DFT results

| crystal | symmetry | system | functional | remark | Sn 3d core-level shift relative to the perfect crystal [eV] |
|---|---|---|---|---|---|
| rutile tin(IV) oxide | No. 136 | Sn-site Al, charge -1, atom: Sn with 6 O at 2.05 to 2.10 Å, 3.1 Å from the defect | PBEsol ΔSCF on r2SCAN geometries | such values missed their lab check, which had only other elements | -0.38 |